Simulation summary

formula; space group; system; functional; result
ordered GeSe0.5Te0.5; -; Se-site Br in a sheet, in-plane strain εxx = εyy = +0.75%, 11.1% Br; PBEsol; "vertical height h between the lowest and highest atoms 3.074 Å; average distance from the impurity site to the 3 nearest atoms 2.975 Å; areal strain based on area per atom 0.000 %"
PtS2; -; neutral Pt-on-S antisite defect in a sheet, cell size N_atoms = 36; HSE06; "vertical height h between the lowest and highest atoms 2.744 Å; mean outward relaxation of the nearest neighbours around the defect 0.012 Å; maximum atomic displacement in the host lattice 0.028 Å"
ordered ZrSe1.5Te0.5; -; neutral Se vacancy defect (site 3 of 3) in a sheet, cell size N_atoms = 24; r2SCAN; "vertical height h between the lowest and highest atoms 3.569 Å; mean outward relaxation of the nearest neighbours around the defect 0.394 Å; maximum atomic displacement in the host lattice 0.409 Å"
HfTe5; -; neutral Te vacancy (site 2 of 5) in a sheet, 30-atom cell; HSE06; "vertical height h between the lowest and highest atoms 4.356 Å; mean outward relaxation of the nearest neighbours around the defect 0.009 Å; maximum atomic displacement in the host lattice 1.016 Å"
Se8TaZr3; -; neutral Zr vacancy defect (site 2 of 2) in a sheet, cell size N_atoms = 36; r2SCAN; "vertical height h between the lowest and highest atoms 3.310 Å; mean outward relaxation of the nearest neighbours around the defect 0.082 Å; maximum atomic displacement in the host lattice 0.170 Å"
MoPtSe6V; -; neutral Mo-on-Se antisite defect (next to 2 Mo and 1 Pt) in a sheet, cell size N_atoms = 27; PBEsol; "vertical height h between the lowest and highest atoms 3.867 Å; mean outward relaxation of the nearest neighbours around the defect 0.000 Å; maximum atomic displacement in the host lattice 0.479 Å"
MnSbTe; -; neutral Te-on-Sb antisite in a sheet, 36-atom cell; PBEsol; "vertical height h between the lowest and highest atoms 3.667 Å; mean outward relaxation of the nearest neighbours around the defect -0.005 Å; maximum atomic displacement in the host lattice 0.078 Å"
S8Sn2TaTi; -; neutral S vacancy defect (next to 2 Sn and 1 Ti) in a sheet, cell size N_atoms = 36; r2SCAN; "vertical height h between the lowest and highest atoms 3.215 Å; mean outward relaxation of the nearest neighbours around the defect 0.036 Å; maximum atomic displacement in the host lattice 0.468 Å"
PtS6Sn2; -; neutral S vacancy defect (next to 1 Pt and 2 Sn) in a sheet, cell size N_atoms = 27; HSE06; "vertical height h between the lowest and highest atoms 3.170 Å; mean outward relaxation of the nearest neighbours around the defect 0.089 Å; maximum atomic displacement in the host lattice 0.534 Å"
Br2Zn; -; neutral Zn-on-Br antisite defect in a sheet, cell size N_atoms = 36; r2SCAN; "vertical height h between the lowest and highest atoms 3.090 Å; mean outward relaxation of the nearest neighbours around the defect 0.169 Å; maximum atomic displacement in the host lattice 0.277 Å"
BiSbSeTe2; -; neutral Se-on-Te antisite defect (site 1 of 4) in a sheet, cell size N_atoms = 20; r2SCAN; "vertical height h between the lowest and highest atoms 7.673 Å; mean outward relaxation of the nearest neighbours around the defect -0.033 Å; maximum atomic displacement in the host lattice 0.174 Å"
AlHSiSr; -; (11-20) thin film, thickness of about 8 Å, with substitution of the outermost H by F; PBEsol; "vertical height h between the lowest and highest atoms 8.583 Å; distance from a substituted site to the nearest host atom in the film 1.754 Å"
Mo2SSe2Te; -; Br substituting for S in a sheet, 16.7% Br; r2SCAN; "vertical height h between the lowest and highest atoms 3.631 Å; average distance from the impurity site to the 3 nearest atoms 2.637 Å; areal strain based on area per atom 1.308 %"
rhombohedral ClErH; R-3m; 2D slab, 2-layer slab; rVV10; "vertical height h between the lowest and highest atoms 15.25 Å; average layer-to-layer distance 9.068 Å"
Bi2I2STe; -; neutral Bi vacancy defect (next to 3 I, 2 S and 1 Te) in a sheet, cell size N_atoms = 36; HSE06; "vertical height h between the lowest and highest atoms 4.187 Å; mean outward relaxation of the nearest neighbours around the defect -0.338 Å; maximum atomic displacement in the host lattice 2.948 Å"
AsClSe; -; neutral Cl vacancy defect in a sheet, cell size N_atoms = 36; PBEsol; "vertical height h between the lowest and highest atoms 3.255 Å; mean outward relaxation of the nearest neighbours around the defect -0.101 Å; maximum atomic displacement in the host lattice 0.230 Å"